DFT results

## TaSi2 in No. 180, Cl in an interstitial position
RPBE results
remark: not checked against measurements; a host atom left its site as it relaxed
formation energy relative to the most stable Cl site in the extreme Ta-rich limit, where a native defect has zero formation energy: 4.60 eV
formation energy relative to the most stable Cl site in the extreme Si-rich limit, where a native defect has zero formation energy: 3.94 eV
relative formation energy of Cl (most stable site = 0) at chemical potentials midway between the two limits: 3.66 eV

## Al3Pt2 in No. 164, Cl in an interstitial position
PBEsol results
remark: not checked against measurements; a host atom left its site as it relaxed
formation energy relative to the most stable Cl site in the extreme Pt-rich limit, where a native defect has zero formation energy: 0.07 eV
formation energy relative to the most stable Cl site in the extreme Al-rich limit, where a native defect has zero formation energy: 2.05 eV
relative formation energy of Cl (most stable site = 0) at chemical potentials midway between the two limits: 0.92 eV

## Rh2Si in No. 62, substitutional Cl on the Si site
RPBE results
remark: not checked against measurements
formation energy relative to the most stable Cl site in the extreme Rh-rich limit, where a native defect has zero formation energy: 0.00 eV
formation energy relative to the most stable Cl site in the extreme Si-rich limit, where a native defect has zero formation energy: 1.94 eV
relative formation energy of Cl (most stable site = 0) at chemical potentials midway between the two limits: 0.00 eV

## TiSi2 in No. 63, substitutional Cl (Cl_Ti) in the off-centre configuration
PBEsol results
remark: not checked against measurements
formation energy relative to the most stable Cl site in the extreme Ti-rich limit, where a native defect has zero formation energy: 3.69 eV
formation energy relative to the most stable Cl site in the extreme Si-rich limit, where a native defect has zero formation energy: 0.00 eV
relative formation energy of Cl (most stable site = 0) at chemical potentials midway between the two limits: 1.80 eV

## TiAl2 in No. 65, substitutional Cl on the Al site, Al site at Wyckoff position 2b, cell with a < b
r2SCAN results
remark: not checked against measurements
formation energy relative to the most stable Cl site in the extreme Al-rich limit, where a native defect has zero formation energy: 1.74 eV
formation energy relative to the most stable Cl site in the extreme Ti-rich limit, where a native defect has zero formation energy: 0.00 eV
relative formation energy of Cl (most stable site = 0) at chemical potentials midway between the two limits: 0.59 eV

## LuSi in No. 63, Cl in an interstitial position
r2SCAN results
remark: not checked against measurements
formation energy relative to the most stable Cl site in the extreme Lu-rich limit, where a native defect has zero formation energy: 3.33 eV
formation energy relative to the most stable Cl site in the extreme Si-rich limit, where a native defect has zero formation energy: 0.81 eV
relative formation energy of Cl (most stable site = 0) at chemical potentials midway between the two limits: 1.55 eV

## NbAl3 in No. 139, substitutional Cl (Cl_Nb) in the off-centre configuration, TiAl3 prototype, Pearson symbol tI8
PBEsol results
remark: not checked against measurements
formation energy relative to the most stable Cl site in the extreme Al-rich limit, where a native defect has zero formation energy: 0.00 eV
formation energy relative to the most stable Cl site in the extreme Nb-rich limit, where a native defect has zero formation energy: 1.15 eV
relative formation energy of Cl (most stable site = 0) at chemical potentials midway between the two limits: 0.00 eV

## Ni2Si in No. 62, substitutional Cl on the Ni site, Ni site, Wyckoff 4c, nearest neighbor Si, dNN = 2.29 Å
r2SCAN results
remark: not checked against measurements
formation energy relative to the most stable Cl site in the extreme Ni-rich limit, where a native defect has zero formation energy: 2.86 eV
formation energy relative to the most stable Cl site in the extreme Si-rich limit, where a native defect has zero formation energy: 0.08 eV
relative formation energy of Cl (most stable site = 0) at chemical potentials midway between the two limits: 1.19 eV

## Rh in Fm-3m, Cl on Rh's site
PBEsol results
remark: not checked against measurements
formation energy relative to the most stable Cl site: 0.00 eV

## W5Si3 in No. 140, substitutional Cl (Cl_Si) in the off-centre configuration, Si site with multiplicity 4 and Wyckoff letter a
PBEsol results
remark: not checked against measurements
formation energy relative to the most stable Cl site in the extreme W-rich limit, where a native defect has zero formation energy: 0.48 eV
formation energy relative to the most stable Cl site in the extreme Si-rich limit, where a native defect has zero formation energy: 2.29 eV
relative formation energy of Cl (most stable site = 0) at chemical potentials midway between the two limits: 1.25 eV

## Hf2Si in No. 140, Cl in an interstitial position
PBEsol results
remark: not checked against measurements
formation energy relative to the most stable Cl site in the extreme Hf-rich limit, where a native defect has zero formation energy: 4.09 eV
formation energy relative to the most stable Cl site in the extreme Si-rich limit, where a native defect has zero formation energy: 0.87 eV
relative formation energy of Cl (most stable site = 0) at chemical potentials midway between the two limits: 2.06 eV

## Ru2Si in No. 62, substitutional Cl on the Ru site, Ru site, Wyckoff 4c, nearest neighbor Si, dNN = 2.45 Å
RPBE results
remark: not checked against measurements
formation energy relative to the most stable Cl site in the extreme Ru-rich limit, where a native defect has zero formation energy: 0.61 eV
formation energy relative to the most stable Cl site in the extreme Si-rich limit, where a native defect has zero formation energy: 0.00 eV
relative formation energy of Cl (most stable site = 0) at chemical potentials midway between the two limits: 0.00 eV

## cubic RhSi in #198, off-center Cl on the Rh site
RPBE results
remark: not checked against measurements
formation energy relative to the most stable Cl site in the extreme Rh-rich limit, where a native defect has zero formation energy: 3.15 eV
formation energy relative to the most stable Cl site in the extreme Si-rich limit, where a native defect has zero formation energy: 0.00 eV
relative formation energy of Cl (most stable site = 0) at chemical potentials midway between the two limits: 1.16 eV

## CuAl in C2/m, off-center Cl on Cu's site, the 4i Cu site whose nearest neighbor is Al at 2.49 Å, cell with β = 125°
r2SCAN results
remark: not checked against measurements; a host atom left its site as it relaxed
formation energy relative to the most stable Cl site in the extreme Cu-rich limit, where a native defect has zero formation energy: 0.60 eV
formation energy relative to the most stable Cl site in the extreme Al-rich limit, where a native defect has zero formation energy: 0.30 eV
relative formation energy of Cl (most stable site = 0) at chemical potentials midway between the two limits: 0.30 eV

## WAl5 in No. 182, substitutional Cl on the Al site, Al(2d) site
RPBE results
remark: not checked against measurements
formation energy relative to the most stable Cl site in the extreme Al-rich limit, where a native defect has zero formation energy: 1.50 eV
formation energy relative to the most stable Cl site in the extreme W-rich limit, where a native defect has zero formation energy: 0.34 eV
relative formation energy of Cl (most stable site = 0) at chemical potentials midway between the two limits: 0.34 eV

## YSi in No. 63, Cl in an interstitial position
PBEsol results
remark: not checked against measurements
formation energy relative to the most stable Cl site in the extreme Y-rich limit, where a native defect has zero formation energy: 2.85 eV
formation energy relative to the most stable Cl site in the extreme Si-rich limit, where a native defect has zero formation energy: 0.31 eV
relative formation energy of Cl (most stable site = 0) at chemical potentials midway between the two limits: 1.05 eV